monoclinic HfO2 in P21/c, interstitial N, net spin 1 μB at charge +2 and 0 μB at charge +1
functional: r2SCAN
remark: such energies were too low in their lab check
vertical luminescence energy for conduction-band electron capture, initial defect charge +2: 1.40 eV

diamond cubic silicon, Nb at an interstitial site, net spin 1 μB at charge 0 and 0 μB at charge -1
functional: DD-r2SCAN
remark: such values missed their lab check
vertical luminescence energy for conduction-band electron capture, initial defect charge 0: 0.16 eV
optical ionization energy (vertical) for electron detrapping from charge -1: 0.31 eV
vertical transition energy for radiative hole capture, initial charge state -1: 0.84 eV
vertical excitation energy from the VBM to the defect level, initial charge state 0: 0.98 eV

beta-Si3N4 in P63/m, Ag on Si's site, net spin 3 μB at charge 0 and 2 μB at charge -1
functional: HSE06
remark: such energies were too low in their lab check
vertical luminescence energy for conduction-band electron capture, initial defect charge 0: 4.22 eV
optical ionization energy (vertical) for electron detrapping from charge -1: 5.39 eV
vertical transition energy for radiative hole capture, initial charge state -1: 0.37 eV
vertical excitation energy from the VBM to the defect level, initial charge state 0: 1.55 eV

4H-silicon carbide in P6_3mc, F incorporated on the C sublattice, on the quasi-cubic site of C, net spin 1 μB at charge +2 and 0 μB at charge +1
functional: r2SCAN
remark: one charge is never the lowest (negative U); such energies were too low in their lab check
vertical luminescence energy for conduction-band electron capture, initial defect charge +2: 1.28 eV
vertical excitation energy from the VBM to the defect level, initial charge state +2: 1.33 eV

alpha-aluminum oxide in R-3c, Cd incorporated on the Al sublattice, net spin 2 μB at charge +1 and 1 μB at charge 0
functional: r2SCAN
remark: such energies were too low in their lab check
vertical luminescence energy for conduction-band electron capture, initial defect charge +1: 5.95 eV
vertical excitation energy from the VBM to the defect level, initial charge state +1: 1.20 eV

c-indium(III) oxide, Cr incorporated on the In sublattice, on the In site with 6 O neighbours at a mean 2.19 Å, net spin 2 μB at charge +1 and 3 μB at charge 0, in a metastable form at charge 0
functional: DD-r2SCAN
remark: the host also self-traps holes; such values missed their lab check
vertical transition energy for radiative hole capture, initial charge state 0: 0.64 eV
vertical excitation energy from the VBM to the defect level, initial charge state +1: 2.87 eV

alpha-quartz silica in P3_221, Si vacancy, net spin 0 μB at charge 0 and 1 μB at charge -1, in a metastable form at charge 0
functional: DD-r2SCAN
remark: may be a broken-symmetry spin state; one charge is never the lowest (negative U); such values missed their lab check
vertical luminescence energy for conduction-band electron capture, initial defect charge 0: 3.65 eV
optical ionization energy (vertical) for electron detrapping from charge -1: 7.93 eV
vertical transition energy for radiative hole capture, initial charge state -1: 2.65 eV
vertical excitation energy from the VBM to the defect level, initial charge state 0: 6.93 eV

monoclinic ZrO2 in P21/c, interstitial H, net spin 1 μB at charge 0 and 0 μB at charge -1, in a metastable form at charge 0
functional: HSE06
remark: one charge is never the lowest (negative U); the host also self-traps holes; such energies were too low in their lab check
vertical transition energy for radiative hole capture, initial charge state -1: 0.99 eV
vertical excitation energy from the VBM to the defect level, initial charge state 0: 4.50 eV

beta-gallium(III) oxide in C2/m, O vacancy next to an O vacancy, on the O site with 3 Ga neighbours at a mean 1.87 Å and the O site with 3 Ga neighbours at a mean 1.87 Å, net spin 1 μB at charge +1 and 0 μB at charge 0, in a metastable form at charge +1
functional: HISS
remark: one charge is never the lowest (negative U); such values missed their lab check
vertical luminescence energy for conduction-band electron capture, initial defect charge +1: 1.20 eV
optical ionization energy (vertical) for electron detrapping from charge 0: 4.18 eV

wurtzite aluminum nitride, Be incorporated on the Al sublattice next to an Al vacancy, net spin 0 μB at charge -2 and 1 μB at charge -3
functional: HISS
remark: the spin is unsure; may be a broken-symmetry spin state; the pair isn't bound at some charges; such values missed their lab check
vertical luminescence energy for conduction-band electron capture, initial defect charge -2: 2.35 eV
optical ionization energy (vertical) for electron detrapping from charge -3: 4.17 eV
vertical transition energy for radiative hole capture, initial charge state -3: 2.45 eV
vertical excitation energy from the VBM to the defect level, initial charge state -2: 4.26 eV

hexagonal gallium nitride, Mn incorporated on the Ga sublattice next to a Ga vacancy, net spin 2 μB at charge -1 and 3 μB at charge -2
functional: HSE06
remark: the spin is unsure; may be a broken-symmetry spin state; such energies were too low in their lab check
vertical luminescence energy for conduction-band electron capture, initial defect charge -1: 0.75 eV
optical ionization energy (vertical) for electron detrapping from charge -2: 1.93 eV
vertical transition energy for radiative hole capture, initial charge state -2: 1.28 eV
vertical excitation energy from the VBM to the defect level, initial charge state -1: 2.47 eV

InGaZnO4 (IGZO) in P2/m, In vacancy, with its cations ordered, on the In site with 6 O neighbours at a mean 2.19 Å, net spin 2 μB at charge -1 and 1 μB at charge -2
functional: HISS
remark: one charge is never the lowest (negative U); such values missed their lab check
vertical luminescence energy for conduction-band electron capture, initial defect charge -1: 0.79 eV
optical ionization energy (vertical) for electron detrapping from charge -2: 3.44 eV
vertical transition energy for radiative hole capture, initial charge state -2: 0.61 eV
vertical excitation energy from the VBM to the defect level, initial charge state -1: 3.25 eV

zincblende Si0.5Ge0.5 in F-43m, C incorporated on the Si sublattice next to a Si vacancy, an ordered alloy, net spin 1 μB at charge +1 and 0 μB at charge 0
functional: DD-r2SCAN
remark: the same atoms are lower as another defect; the spin is unsure; may be a broken-symmetry spin state; such values missed their lab check
vertical luminescence energy for conduction-band electron capture, initial defect charge +1: 0.96 eV
optical ionization energy (vertical) for electron detrapping from charge 0: 1.09 eV
vertical excitation energy from the VBM to the defect level, initial charge state +1: 0.14 eV